amorphous Ga-Zn-O with Ga:Zn = 2:1, Ga atom (bonded to 5 O; 3.59 Å from the defect) at an O vacancy holding one H (charge +1; as H on metal; the missing O was bonded to 3 Ga; nearest metals Ga at 1.7 Å, Ga at 2.1 Å, Ga at 3.0 Å, Ga at 3.0 Å and Zn at 3.1 Å) by DFT (r2SCAN) (remark: not checked against measurements; a learned potential made the glass; without the cell's charged background, about 0.2 eV higher per unit of positive charge; with the core hole its sign may differ) -> initial-state Ga 1s core-level binding energy shift relative to the Ga average in the defect-free film 0.20 eV, defect-induced initial-state shift in the Ga 1s binding energy of the same atom 0.01 eV
amorphous In-Ga-O with In:Ga = 1:5, Ga atom (bonded to 4 O; 2.72 Å from the defect) at interstitial H (charge +1; as a hydroxyl; nearest metals Ga at 2.3 Å, In at 2.6 Å, Ga at 2.7 Å, In at 2.9 Å and In at 2.9 Å) by DFT (r2SCAN) (remark: not checked against measurements; a learned potential made the glass; without the cell's charged background, about 0.2 eV higher per unit of positive charge; with the core hole its sign may differ) -> initial-state Ga 1s core-level binding energy shift relative to the Ga average in the defect-free film 0.46 eV, defect-induced initial-state shift in the Ga 1s binding energy of the same atom 0.10 eV
amorphous In-Ga-Zn-O (In:Ga:Zn = 1:4:1), Ga atom (neighbours O at 1.84, 1.86 and 1.89 Å; H at 1.59 Å; nearest metal Ga at 3.06 Å; 1.59 Å from the defect) at an O vacancy holding one H (charge -1; as H on metal; the missing O was bonded to 1 In and 3 Ga; nearest metals Ga at 1.8 Å, Ga at 2.0 Å, In at 2.5 Å, Ga at 2.5 Å and Ga at 3.1 Å) by DFT (r2SCAN) (remark: not checked against measurements; a learned potential made the glass; metals trap two of the electrons, and in HSE06 such forms are almost never as stable as charge +1; without the cell's charged background, about 0.2 eV higher per unit of positive charge; with the core hole its sign may differ) -> initial-state Ga 1s core-level binding energy shift relative to the Ga average in the defect-free film 0.10 eV, defect-induced initial-state shift in the Ga 1s binding energy of the same atom -0.27 eV
amorphous Ga-Zn oxide (Ga:Zn = 5:1), Ga atom (bonded to 5 O; to 4 O without the defect; 2.92 Å from the defect) at interstitial H (charge +1; as a hydroxyl; nearest metals Ga at 2.3 Å, Ga at 2.4 Å, Ga at 2.7 Å, Ga at 2.9 Å and Ga at 3.0 Å) by DFT (r2SCAN) (remark: not checked against measurements; a learned potential made the glass; without the cell's charged background, about 0.2 eV higher per unit of positive charge; with the core hole its sign may differ) -> initial-state Ga 1s core-level binding energy shift relative to the Ga average in the defect-free film 0.08 eV, defect-induced initial-state shift in the Ga 1s binding energy of the same atom 0.36 eV
amorphous Ga2O3, Ga atom (bonded to 5 O; to 6 O without the defect; 3.26 Å from the defect) at interstitial H (charge -1; as a hydroxyl; nearest metals Ga at 2.5 Å, Ga at 2.5 Å, Ga at 2.7 Å, Ga at 2.9 Å and Ga at 3.1 Å) by DFT (r2SCAN) (remark: not checked against measurements; a learned potential made the glass; metals trap two of the electrons; without the cell's charged background, about 0.2 eV higher per unit of positive charge; with the core hole its sign may differ) -> initial-state Ga 1s core-level binding energy shift relative to the Ga average in the defect-free film 0.20 eV, defect-induced initial-state shift in the Ga 1s binding energy of the same atom 0.38 eV
amorphous In-Ga oxide (In:Ga = 1:2), Ga atom (bonded to 5 O; 3.02 Å from the defect) at an O vacancy (charge 0; the missing O was bonded to 3 Ga; nearest metals Ga at 1.5 Å, Ga at 1.5 Å, Ga at 2.4 Å, Ga at 3.0 Å and Ga at 3.0 Å) by DFT (r2SCAN) (remark: not checked against measurements; a learned potential made the glass; with the core hole its sign may differ) -> initial-state Ga 1s core-level binding energy shift relative to the Ga average in the defect-free film 0.25 eV, defect-induced initial-state shift in the Ga 1s binding energy of the same atom -0.04 eV
amorphous Ga-Zn-O with Ga:Zn = 1:1, Ga atom (bonded to 4 O; 3.48 Å from the defect) at an O vacancy (charge 0; the missing O was bonded to 2 Ga and 1 Zn; nearest metals Ga at 1.2 Å, Ga at 1.7 Å, Zn at 2.7 Å, Ga at 3.1 Å and Zn at 3.3 Å) by DFT (r2SCAN) (remark: not checked against measurements; a learned potential made the glass; with the core hole its sign may differ) -> initial-state Ga 1s core-level binding energy shift relative to the Ga average in the defect-free film -0.26 eV, defect-induced initial-state shift in the Ga 1s binding energy of the same atom 0.14 eV
amorphous In-Ga-Zn-O (In:Ga:Zn = 2:3:1), Ga atom (neighbours O at 1.81, 1.84, 1.84 and 1.94 Å; nearest metal Ga at 2.71 Å; 2.72 Å from the defect) at an O vacancy (charge +2; the missing O was bonded to 2 Ga and 1 Zn; nearest metals Zn at 2.2 Å, In at 2.5 Å, Ga at 2.7 Å, Ga at 3.0 Å and Zn at 3.2 Å) by DFT (r2SCAN) (remark: not checked against measurements; a learned potential made the glass; without the cell's charged background, about 0.2 eV higher per unit of positive charge; with the core hole its sign may differ) -> initial-state Ga 1s core-level binding energy shift relative to the Ga average in the defect-free film 0.47 eV, defect-induced initial-state shift in the Ga 1s binding energy of the same atom 0.34 eV
amorphous In-Ga-O with In:Ga = 1:1, Ga atom (bonded to 4 O; 3.49 Å from the defect) at an O vacancy (charge +2; the missing O was bonded to 3 In and 1 Ga; nearest metals In at 2.0 Å, In at 2.1 Å, Ga at 2.3 Å, In at 2.5 Å and Ga at 3.3 Å) by DFT (r2SCAN) (remark: not checked against measurements; a learned potential made the glass; without the cell's charged background, about 0.2 eV higher per unit of positive charge; with the core hole its sign may differ) -> initial-state Ga 1s core-level binding energy shift relative to the Ga average in the defect-free film 0.13 eV, defect-induced initial-state shift in the Ga 1s binding energy of the same atom 0.12 eV
amorphous In-Ga-Zn-O (In:Ga:Zn = 2:1:3), Ga atom (bonded to 4 O; 3.18 Å from the defect) at an O vacancy (charge +2; the missing O was bonded to 1 Ga and 3 Zn; nearest metals Zn at 2.2 Å, Ga at 2.2 Å, Zn at 2.2 Å, Zn at 2.6 Å and Ga at 3.2 Å) by DFT (r2SCAN) (remark: not checked against measurements; a learned potential made the glass; includes a lasting rearrangement of the glass; without the cell's charged background, about 0.2 eV higher per unit of positive charge; with the core hole its sign may differ) -> initial-state Ga 1s core-level binding energy shift relative to the Ga average in the defect-free film 0.29 eV, defect-induced initial-state shift in the Ga 1s binding energy of the same atom 0.07 eV
amorphous In-Ga-Zn-O (In:Ga:Zn = 1:3:6), Ga atom (bonded to 4 O; to 5 O without the defect; 2.38 Å from the defect) at an O vacancy holding one H (charge +1; as H on metal; the missing O was bonded to 1 In, 1 Ga and 2 Zn; nearest metals Zn at 1.9 Å, Zn at 2.0 Å, Ga at 2.4 Å, In at 2.4 Å and Zn at 2.9 Å) by DFT (r2SCAN) (remark: not checked against measurements; a learned potential made the glass; without the cell's charged background, about 0.2 eV higher per unit of positive charge; with the core hole its sign may differ) -> initial-state Ga 1s core-level binding energy shift relative to the Ga average in the defect-free film 0.23 eV, defect-induced initial-state shift in the Ga 1s binding energy of the same atom 0.30 eV
amorphous In-Ga-Zn-O (In:Ga:Zn = 2:1:2), Ga atom (neighbours O at 1.90, 1.91, 1.93, 1.94 and 2.04 Å; nearest metal Zn at 3.06 Å), no defects, quench #7 by DFT (r2SCAN) (remark: not checked against measurements; a learned potential made the glass) -> initial-state Ga 1s core-level binding energy shift relative to the Ga average in the defect-free film -0.35 eV
amorphous In-Ga-Zn oxide (In:Ga:Zn = 1:3:2), Ga atom (bonded to 4 O; 3.13 Å from the defect) at interstitial H (charge +1; as a hydroxyl; nearest metals Zn at 2.3 Å, Ga at 2.3 Å, Zn at 2.8 Å, Ga at 2.9 Å and Ga at 3.0 Å) by DFT (r2SCAN) (remark: not checked against measurements; a learned potential made the glass; includes a lasting rearrangement of the glass; without the cell's charged background, about 0.2 eV higher per unit of positive charge; with the core hole its sign may differ) -> initial-state Ga 1s core-level binding energy shift relative to the Ga average in the defect-free film 0.22 eV, defect-induced initial-state shift in the Ga 1s binding energy of the same atom 0.15 eV